formula  symmetry  method  result
monoclinic NpHBr5  C2/c, no. 15  r2SCAN+rVV10 shifted to the HSE06 gap  refractive index at 589 nm (perpendicular to the bc plane) 1.92; refractive index at 589 nm (along b) 2.04; refractive index at 589 nm (along c) 2.18
triclinic NaBiH2F8  P-1, no. 2  r2SCAN+rVV10 shifted to the HSE06 gap  refractive index at 589 nm (at 40° from a) 1.47; refractive index at 589 nm (at 34° from c) 1.50; refractive index at 589 nm (at 44° from b) 1.52
BiCl2F  Immm  r2SCAN shifted to the HSE06 gap+SOC  refractive index at 589 nm (along a) 2.43; refractive index at 589 nm (along b) 1.95; refractive index at 589 nm (along c) 2.25
Ba3UZrS6  R-3c  r2SCAN+rVV10 shifted to the HSE06 gap  refractive index at 589 nm (across c) 2.31; refractive index at 589 nm (along c) 1.58